Compound & System & Theory & Remark & Result \\
\hline
gaseous BCl2(NSi2H6) & name: dichloro(disilylamino)borane & ωB97M-V//ωB97X-D3(BJ) & the ion is at best metastable & B-centred 2p character of the orbital holding the additional electron in the structurally relaxed anion 44 %; Cl-centred 3p character of the orbital holding the additional electron in the structurally relaxed anion 18 %; B-centred 2s character of the orbital holding the additional electron in the structurally relaxed anion 12 %; Si-centred 3p character of the orbital holding the additional electron in the structurally relaxed anion 7 %; added-electron orbital character not attributable to occupied free-atom shells (geometry-optimized anion) 11 %; RMS radius of the excess-electron orbital in the relaxed anion 1.9 Å \\
gaseous BMe(NEt2) & name: (diethylamido)(methyl)boron & ωB97M-V//ωB97X-D3(BJ) & more diffuse functions might bind the anion more; the ion is at best metastable & B-centred 2p character of the orbital holding the additional electron in the structurally relaxed anion 52 %; B-centred 2s character of the orbital holding the additional electron in the structurally relaxed anion 22 %; H-centred 1s character of the orbital holding the additional electron in the structurally relaxed anion 7 %; C-centred 2p character of the orbital holding the additional electron in the structurally relaxed anion 4 %; added-electron orbital character not attributable to occupied free-atom shells (geometry-optimized anion) 12 %; RMS radius of the excess-electron orbital in the relaxed anion 2.1 Å \\
gaseous BMeBr2 & name: dibromo(methyl)borane & ωB97M-V//ωB97X-D3(BJ) & - & B-centred 2p character of the orbital holding the additional electron in the structurally relaxed anion 46 %; Br-centred 4p character of the orbital holding the additional electron in the structurally relaxed anion 19 %; B-centred 2s character of the orbital holding the additional electron in the structurally relaxed anion 14 %; H-centred 1s character of the orbital holding the additional electron in the structurally relaxed anion 6 %; added-electron orbital character not attributable to occupied free-atom shells (geometry-optimized anion) 13 %; RMS radius of the excess-electron orbital in the relaxed anion 2.0 Å \\
gaseous B(GeH3)Cl2 & name: dichloro(germyl)borane & ωB97M-V//ωB97X-D3(BJ) & - & B-centred 2p character of the orbital holding the additional electron in the structurally relaxed anion 51 %; Cl-centred 3p character of the orbital holding the additional electron in the structurally relaxed anion 18 %; B-centred 2s character of the orbital holding the additional electron in the structurally relaxed anion 7 %; H-centred 1s character of the orbital holding the additional electron in the structurally relaxed anion 7 %; added-electron orbital character not attributable to occupied free-atom shells (geometry-optimized anion) 16 %; RMS radius of the excess-electron orbital in the relaxed anion 2.0 Å \\